{"compound": "In2Si2Te3S3", "space_group": "Cm", "method": "LDA", "remark": "doubtful: it includes the strain energy of another functional's geometry", "energy of mixing from InSiTe3 and InSiS3 in the P-31m structure [meV/atom]": 16.58}